First-principles data

At the LMBJ level, HgMgCd$_{4}$Se$_{5}$Te in Cm shows a hole eff. mass (directional harmonic avg.) of 0.451 m0.
At the HSE06 level, CuRuNbTa in P2/m (remark: without LO-TO splitting) shows a maximum zone-center phonon frequency (no LO-TO splitting) of 245 cm^-1.
According to r2SCAN+rVV10, W$_{2}$Ni$_{2}$TiHf in Imm2 has an E$_{f}$ of -0.1 eV/atom.
According to PBEsol, GaInB$_{2}$N$_{4}$ in Amm2 has a lowest zone-center optical phonon frequency (negative if imaginary) of 119.1 cm^-1, a one-third of the trace of the high-frequency dielectric tensor of 6.417 and a static refractive index n(0) averaged over directions of 2.533.